{"compound": "monoclinic Ti₂RuHfO₈", "space_group": "C2/m, no. 12", "system": "on the lattice of HfZrTi2O8", "method": "GGA-PBEsol", "net moment [μB per atom]": 0.17}